First-principles data

Compound	Symmetry	System	Functional	E_A − E_V for Al [eV]	Energy separation between the deepest defect level and the nearest band edge [eV]
Zn2SnSiN4	Pc	Al on Si's site	r2SCAN+rVV10, against HSE06's band edges	0.45	0.45
rhombohedral MgSnN2	R-3m	substitutional Al impurity at the Sn site	r2SCAN+rVV10, against HSE06's band edges	0.41	0.41